Simulation summary

Task: estimate the a mean-field microkinetic model on RPBE//rev-vdW-DF2 (worse than guessing on published processes) result for thermal ALD of PtSi on Si-terminated PtSi(011) (axes b < a < c) from Pt(CH3)3Cp, then Si2Cl6, then H2 (doses: 10 Pa for 2 s then 100 Pa for 10 s then 100 Pa for 10 s, with 5 s purges) (remark: this model missed its lab check; the model has no sink for the precursor's carbon, so any that stays limits growth; saturation is unsure, as dense layers rebuild the surface; no growth of PtSi; that may be false, as this functional puts deposition too far uphill).
Answer: net Pt GPC at 100 °C 0.00 atoms/nm², net Si GPC at 100 °C 0.00 atoms/nm², net Pt GPC at 200 °C 0.00 atoms/nm², net Si GPC at 200 °C 0.00 atoms/nm², net Pt GPC at 300 °C 0.00 atoms/nm² and net Si GPC at 300 °C 0.00 atoms/nm²